DFT results

We ran PET-OMat-S (machine-learned potential) on hexagonal Ni3InSn2 (P6/mmm) and found that its volume is 17.5 Å³/atom. We ran TPSS on trigonal Sr2PI (P-3m1) and found that its theoretical band gap is 1.54 eV. When monoclinic Ga3AlP3N (Pm) is calculated with TM (remark: doubtful: the cell isn't fully relaxed), the volume is 17.3 Å³/atom. When monoclinic Zn5Se3STe (Cm) is calculated with DFT (r2SCAN), the volume is 23.1 Å³/atom.